DFT results

At the r²SCAN+rVV10 level, polar orthorhombic (Pca21) Hf0.5Zr0.5O2 (clamped to the polar phase's (001) plane at -2% biaxial strain, in its own lowest orientation, one quasi-random Hf16Zr16O64 cell) (remark: not checked against measurements) shows an energy above the polar Pca2_1 film of -23.7 meV per formula unit.

At the r²SCAN level, the fluorine-on-oxygen substitutional defect in Ga2O3 (amorphous) (fluorine incorporated as fluoride, binding three gallium atoms at 1.90, 2.06 and 2.09 Å, defect charge +1) (remark: a learned potential made the glass) shows an ω_max of the defect (harmonic, host fixed) of 486 cm⁻¹ and a Bader charge of that F of -0.79 e.

At the RPBE//rev-vdW-DF2 level, the reaction CHC* + O* → C2* + OH* on Ir(111) (remark: not checked against measurements) shows a reaction energy with each species adsorbed separately of 0.96 eV.

According to ωB97M(2) with measured sublimation enthalpies and rev-vdW-DF2's formation energy of the solid, the reaction NiCp2(g) + 2 SiH4(g) → NiSi2(s) + 2 CpH(g) + 3 H2(g) (remark: the same calculation in ωB97M-V missed its lab check) has an enthalpy of reaction at 298 K of -1.24 eV.

At the rev-vdW-DF2 level, C–Si bond cleavage in chemisorbed SiC, leaving C and Si adatoms on Ru(0001) (remark: this method missed its lab check) shows an energy barrier for the surface reaction from the adsorbed initial state of 0.35 eV.

According to rev-vdW-DF2//r²SCAN+rVV10, the reaction Cl* + H* → HCl(g) (recombinative desorption) at the two atoms of one dimer (Si-Cl and Si-H) on H-precovered Si0.25Ge0.75(001)-(2×1), reaction site excepted (2.51 nm² surface cell) (remark: not checked against measurements; one random arrangement of the alloy) has an E_rxn to fully separated products of 2.70 eV, a surface reaction energy excluding product desorption of 2.44 eV and a product desorption energy of 0.26 eV.

According to HSE06 on r²SCAN geometries, an O atom (bonded to 1 In, 1 Ga and 1 Zn; 3.51 Å from the defect) at an O vacancy (charge +2; the missing O was bonded to 1 Ga and 2 Zn; nearest metals Zn at 2.3 Å, Zn at 3.0 Å, Ga at 3.4 Å, Zn at 3.5 Å and Ga at 3.6 Å) in InGaZnO4 in the amorphous phase (remark: such values missed their lab check; a learned potential made the glass; includes a lasting rearrangement of the glass) has a C_Q(¹⁷O) of 5.11 MHz.

According to RPBE//rev-vdW-DF2, I elimination from cyclo[CH(SiI2)CHCHCHCH]* to give cyclo[CH(SiI)CHCHCHCH]* + I* on the Si-terminated (011) face of PtSi (b < a < c) (remark: not checked against measurements) has a reaction energy with each species adsorbed separately of -0.62 eV.

At the PBEsol on HSE06 geometries level, the P self-interstitial (P(i)) in zinc-blende InP (charge +2, spin 1/2, about C3v symmetry, nucleus: P with 4 In at 2.56 to 2.57 Å, 3.19 Å from the atom with the most spin) (remark: this charge is never the stable one) shows a local spin population from Voronoi analysis of 0.015 electrons.

According to HSE06 on r²SCAN geometries, an In atom (bonded to 5 O; 3.90 Å from the defect) at interstitial H (charge -1; as H on metal; nearest metals In at 1.9 Å, In at 2.0 Å, In at 2.9 Å, In at 3.1 Å and In at 3.1 Å) in In2O3 in the amorphous phase (remark: such values missed their lab check, which had only other elements; a learned potential made the glass; usually not the lowest form at this charge; the sign means little, as η is near 1) has a ¹¹⁵In NMR quadrupolar coupling parameter C_Q of -129 MHz.

According to HSE06 on r²SCAN+rVV10 geometries, germanium-doped monoclinic Hf0.5Zr0.5O2, S.G. P21/c, 3.12% cation-site doping, 1.56% of O sites vacant and uncompensated (zero stress, one Zr16Hf15GeO63 special quasirandom structure (SQS)) (remark: not checked against measurements) has a HOMO energy relative to the polar Pca2_1 phase, anion-aligned of 0.06 eV and a conduction band minimum relative to that of the polar Pca21 phase (aligned at the anions) of -0.13 eV.

According to HSE06, a substitutional Er impurity at the Y site (ErY) in cubic O3Y2 (space group Ia-3) (24d site, coordinated by 6 O at 2.28 Å on average, elemental reservoirs) (remark: a hybrid suits this metal reservoir poorly; the guest's 4f shell is frozen; not checked against measurements) has a formation energy for E_F in the middle of the band gap of 0.19 eV, a most stable charge state with the Fermi level at midgap of 0.00 e and a formation energy (charge 0, Fermi level at VBM) of 0.19 eV.

At the HSE06-D3//r²SCAN+rVV10 level, Si(OEt)4 adsorbed on hydroxylated α-Al2O3(0001), with 15.3 bridging OH per nm² (non-dissociative adsorption, θ = 0.73 nm⁻²) (remark: not checked against measurements) shows an adsorption energy (negative if bound) of -1.21 eV.

At the ωB97X-D3(BJ) level, gaseous Ru(CO)4(CNMe) (name: tetracarbonyl(methyl isocyanide)ruthenium) shows a distance from the Ru centre to the nearest ligand C atom of 1.930 Å, a max. central atom-ligand distance d(Ru-C) of 2.008 Å, a smallest ∠(C–Ru–C) of 89 ° and a max. bond angle C-Ru-C of 180 °.

According to scalar-relativistic MP2, a pair of neutral Fe and Tc atoms in vacuum (energy: CM frame, scattering: classical, potential: repulsive part, state: lowest found) (remark: not checked against measurements; less sure, as one determinant describes the pair poorly; far from CCSD(T), as second order isn't enough) has a transport cross-section σ_tr at E = 100 eV of 3.53 Å², a transport cross-section σ_tr at E = 300 eV of 2.34 Å², a transport cross-section σ_tr at E = 1000 eV of 1.36 Å² and a transport cross-section σ_tr at E = 3000 eV of 0.724 Å².

According to PBEsol on r²SCAN+rVV10 geometries, a substrate-free HfO2 film with a thickness of 6 cation layers, cut parallel to the (100) plane of the polar Pca21 crystal (P ∥ c, 2 HCl(ads) per face, 25 Å² cell) (remark: not checked against measurements; sensitive to the arrangement of H) has an absolute vacuum-level difference between the two surfaces of 0.00 eV.